Calculated properties

the copper titanium telluride Cu4TiTe4 [I-42m, tetragonal] (at 2 gigapascals) was studied in TPSS, where its theoretical energy band gap equals 0.94 eV.